rhombohedral ordered Ga1.5Al0.5O3 (space group No. 146), +1.5% (0001) biaxial strain by PET-OMAD-S (machine-learned potential) -> strain energy 5.872 meV atom⁻¹, avg. in-plane stress (+ = tension) 6.560 GPa
ZrSiC2 (space group P3m1) by SevenNet-0 (machine-learned potential) -> stiffness matrix element C44 42.66 GPa, ν (Hill average) 0.352, longitudinal wave speed c_L in a polycrystal 7.664 km s⁻¹, isotropic aggregate V_S 3.664 km s⁻¹, Debye temperature from elastic wave velocities 517.6 K